Computed values

Formula	Symmetry	System	Functional	Remark	Formation energy [eV]
Hf5NbRu6	Immm	neutral Ru vacancy (next to 6 Hf and 2 Nb), 24-atom cell, from the pure elements	HSE06	doubtful: it includes the strain energy of another functional's geometry	2.24
Zn₁₀STe₉	#1	neutral Te-site vacancy (site 5 of 9), 40-atom cell, from the pure elements	r2SCAN+rVV10	-	3.28
Cu₅Ge	#12	neutral Cu-site vacancy (site 1 of 3), 36-atom cell, Cu-rich	r2SCAN+D3(BJ)-ATM	doubtful: it includes the strain energy of another functional's geometry	0.97
TiTaNi₂Si₂	#38	neutral Ti-site vacancy, 24-atom cell, from the pure elements	MS-B86bl	doubtful: it includes the strain energy of another functional's geometry	2.93
La₂Rh₃Co₂B₄	#69	neutral La-site vacancy, 33-atom cell, from the pure elements	HSE06	doubtful: it includes the strain energy of another functional's geometry	2.94
MnPt12In3	P4/mmm	neutral Mn-on-In antisite (site 2 of 2), 32-atom cell, from the pure elements	SevenNet-l3i5 (machine-learned potential)	-	0.21
Ag₃In₂GaSe₆	#5	neutral Se-site vacancy (site 4 of 6), 24-atom cell, from the pure elements	PBEsol	-	2.17
Nb₃In	#123	neutral In-site vacancy, 32-atom cell, Nb-rich	r2SCAN+D3(BJ)	-	2.69